Simulation summary

Task: estimate the rev-vdW-DF2 result for the band of the Si-O stretch of OH bonded to Si (5 modes per cell) at the reacting site before the step O-H* + SiMe3(NMe2) → O-SiMe3* + HNMe2 on Si(111) with each topmost Si atom capped by a single OH group (lateral cell size 1.2 nm²) (remark: an idealized termination).
Answer: mean length of the stretching bonds 1.688 Å

Q: What does PBEsol give for the band of the symmetric C-H stretch of CH3 bonded to N (one mode per cell) at the reacting site after the step (O)2Hf(NEtMe)2* + H2O → (O)2Hf(NEtMe)(OH)* + HNEtMe (earlier: Hf(NEtMe)4 binds at O-H and loses NEtMe as HNEtMe, then the grafted group loses NEtMe as HNEtMe to another O-H) on a-SiO<sub>2</sub> with 4.1 surface OH sites per nm² (lateral cell size 1.5 nm²) (remark: one small patch, and a learned potential made the glass; the product may have lower forms)?
A: The mean length of the stretching bonds is 1.109 Å.

Q: What does rev-vdW-DF2 give for the band of the O-H stretch of hydrogen-bonded OH bonded to two Al (the higher in wavenumber of 2 such; one mode per cell) at the reacting site before the step O-H* + HfCl4 → O-HfCl3* + HCl on a-Al<sub>2</sub>O<sub>3</sub> with 7.2 surface OH sites per nm² (lateral cell size 1.1 nm²) (remark: one small patch, and a learned potential made the glass; other bonds also changed, which the equation doesn't show)?
A: The mean length of the stretching bonds is 0.990 Å.

Task: estimate the rev-vdW-DF2 result for the band of the O-H stretch of hydrogen-bonded OH bonded to two Hf (the higher in wavenumber of 2 such; one mode per cell) at the reacting site after the step O-H* + Si2Cl6 → O-Si(SiCl3)Cl2* + HCl (SiCl3 = trichlorosilyl) on hydroxylated monoclinic HfO<sub>2</sub>(-111) with terminal and bridging OH densities of 2.3 and 2.3 nm⁻² respectively (lateral cell size 1.3 nm²) (remark: the product may have lower forms).
Answer: mean length of the stretching bonds 0.993 Å